First-principles data

compound, system, functional, remark, "mean interplanar spacing of cation planes 1 and 2 over both film surfaces, indexed from each surface inwards [angstrom]", "mean interplanar spacing of cation planes 2 and 3 over both film surfaces, indexed from each surface inwards [angstrom]", "mean interplanar spacing of cation planes 3 and 4 over both film surfaces, indexed from each surface inwards [angstrom]"
"c-CeO2(100) (fluorite, Fm-3m, free-standing slab, 6 cation layers)", "in-plane lattice relaxed, with areas as cut, bare", r2SCAN+rVV10, not checked against measurements, 2.699, 2.753, 2.704
unsupported (001) nanosheet of 6 cation layers taken from the Pbcn polymorph of GeO2 (isostructural with α-PbO2), "indexed on a 4.3 × 5.3 × 4.8 Å cell, 2×1 cell, with 2 H2O taken up on each face per 46 Å² cell", r2SCAN+rVV10, not checked against measurements, 2.390, 2.392, 2.385